Compound & System & Theory & Remark & Result \\
\hline
amorphous In-Ga-Zn-O (In:Ga:Zn = 1:3:6) & O atom (of those within 4 Å) whose 1s level changes most at an O vacancy (charge +2) & HSE06 ΔSCF on r2SCAN geometries & not checked against measurements; a learned potential made the glass; without the cell's charged background, about 0.2 eV higher per unit of positive charge; some sites aren't minima in HSE06; most sites include a lasting rearrangement of the glass & core-level O 1s binding-energy shift (relative to its element's mean in the defect-free film, mean over the 6 sites where it's bonded to 1 Ga and 3 Zn) 0.88 eV; core-level O 1s binding-energy shift (relative to its element's mean in the defect-free film, mean over the 4 sites where it's bonded to 1 In, 1 Ga and 1 Zn) -0.05 eV; core-level O 1s binding-energy shift (relative to its element's mean in the defect-free film, mean over the 7 sites where it's bonded to 1 In, 1 Ga and 2 Zn) 0.63 eV; core-level O 1s binding-energy shift (relative to its element's mean in the defect-free film, mean over the 3 sites where it's bonded to 1 In and 3 Zn) 0.10 eV; core-level O 1s binding-energy shift (relative to its element's mean in the defect-free film, mean over the 3 sites where it's bonded to 4 Zn) 0.43 eV \\
β-Ga$_{2}$O$_{3}$($\bar{2}$01) capped with amorphous Al$_{2}$O$_{3}$ & O atom (bonded to 2 Al at 1.78 to 1.83 Å and 1 Ga at 2.17 Å; 2.5 Å from the defect's centre; 0.9 Å into the amorphous Al2O3 from the interface) at an O vacancy (charge 0; 1.0 Å into the amorphous Al2O3 from the interface) in a stack & PBEsol ΔSCF on HSE06 geometries & atoms' shifts narrowly missed their lab check; one small model of the interface; the glass has partly ordered & core-level O 1s binding-energy shift (relative to the same atom without the defect) -0.14 eV; initial-state part of the O 1s shift (relative to the same atom without the defect) 0.04 eV; final-state (screening) part of the O 1s shift (relative to the same atom without the defect) -0.18 eV \\
hydrogen-passivated Si(111) surface with one H per outermost Si atom & O atom (in C2H2F3O2; bonded to H and C) of reacted CF3COOH (turned into C2H2F3O2 (with H from the slab, on Si)), adsorbate coverage of 0.87 per nm² & PBEsol ΔSCF on r2SCAN+rVV10 geometries & not checked against measurements; other products may be lower & core-level O 1s binding-energy shift (relative to O bonded to H and C in gaseous CF3COOH) -3.12 eV \\
hydroxylated bixbyite In2O3(111), with 3.4 bridging OH per nm² & O atom (in C2H6InO3; bonded to 2 O) of the adsorbed product of the step O-InMe2* + O3 → O-InMe(CH2-OOOH)* (earlier: InMe3 binds at O-H and loses Me as CH4), coverage 0.56 per nm² & r2SCAN ΔSCF on r2SCAN+rVV10 geometries & not checked against measurements; the product may have lower forms; less sure, as electrons probably drifted into a level that the hole pulls down & core-level O 1s binding-energy shift (relative to O bonded to 2 O in gaseous O3) -8.21 eV; final-state (screening) part of the O 1s shift (relative to O bonded to 2 O in gaseous O3) -3.39 eV \\
amorphous indium gallium oxide with an atomic In:Ga ratio of 1:5 & O atom (neighbours Ga at 1.86 Å (which has 4 O), Ga at 1.90 Å (4 O), In at 2.09 Å (5 O); 2.36 Å from the defect) at an O vacancy holding one H (charge +1; as H on metal; the missing O was bonded to 1 In and 2 Ga; nearest metals Ga at 1.7 Å, In at 2.1 Å, Ga at 2.3 Å, Ga at 3.2 Å and Ga at 3.4 Å) & r2SCAN ΔSCF & not checked against measurements; a learned potential made the glass; without the cell's charged background, about 0.2 eV higher per unit of positive charge & core-level O 1s binding-energy shift (relative to its element's mean in the defect-free film) 0.60 eV \\
a-HfO$_{2}$-coated a-InGa$_{3}$Zn$_{2}$O$_{8}$ & O atom (bonded to 1 N at 1.49 Å, 1 Ga at 1.91 Å and 1 Zn at 2.19 Å; bonded to the added N; 6.0 Å into the amorphous InGa3Zn2O8 from the other interface) at an O vacancy with added N (charge +1; 6.7 Å into the amorphous InGa3Zn2O8 from the interface) in a stack & r2SCAN ΔSCF on HSE06 geometries & atoms' shifts narrowly missed their lab check; one small model of the interface; includes a wider rearrangement of the stack & core-level O 1s binding-energy shift (relative to the mean line inside the amorphous InGa3Zn2O8 without the defect) 2.02 eV \\
OH-terminated m-HfO$_{2}$($\bar{1}$11) (terminal OH: 2.3 nm⁻², bridging OH: 2.3 nm⁻²) & O atom (bonded to C, and to Hf of the surface; accepting an H bond from O) of intact adsorbed 2,2,6,6-tetramethyl-3,5-heptanedione (enol), adsorbate coverage of 0.57 per nm² & PBEsol ΔSCF on r2SCAN+rVV10 geometries & not checked against measurements; at best metastable, as a reacted form is lower & core-level O 1s binding-energy shift (relative to O bonded to C in gaseous Hthd) 0.31 eV \\
SiO$_{2}$(101) (α-cristobalite, single SiOH: 4.9 nm⁻²) & O atom (in C2H6ClO3Si; bonded to 2 O) of the adsorbed product of the step O-SiMe2Cl* + O3 → O-SiMeCl(OOOMe)* (earlier: SiMe2Cl2 binds at O-H and loses Cl as HCl), adsorbate coverage of 0.61 per nm² & PBEsol ΔSCF on r2SCAN+rVV10 geometries & not checked against measurements; the product may have lower forms; less sure, as electrons probably drifted into a level that the hole pulls down & core-level O 1s binding-energy shift (relative to O bonded to 2 O in gaseous O3) -6.33 eV \\